Computed values

a learned potential, on a structure that the potential relaxed and DFT didn't predicts that BiNiReO6 [P21] has a volume by a learned potential, on a structure that it relaxed and DFT didn't of 14.51 Å³ per atom, a formation energy by a learned potential, on a structure that it relaxed and DFT didn't of -1.397 eV per atom and an energy above rivals by a learned potential, on a structure that it relaxed and DFT didn't of 45 meV per atom.